DFT results

formula & symmetry & case & functional & remark & migration barrier (along [0 0 1]) [eV] \\
\hline
ZrSiO4 & I41/amd & Ge migration by the interstitial mechanism, zircon-type, charge +4 & HSE06 & r2SCAN's barrier changed by +0.51 eV from the smaller supercell to the larger, so it may not be converged in the cell's size & 1.29 \\